Simulation summary

Na2Li2PtO4 (space group Cm) by r²SCAN+rVV10 (remark: doubtful: the cell and its end members may not have kept one structure) -> ΔE_mix vs. I4/m Li4PtO4 and I4/m Na4PtO4 49.14 meV per atom
Na3LiPtO4 (space group Cm) by OFR2 (remark: doubtful: it includes the strain energy of another functional's geometry) -> ΔE_mix vs. I4/m Li4PtO4 and I4/m Na4PtO4 26.06 meV per atom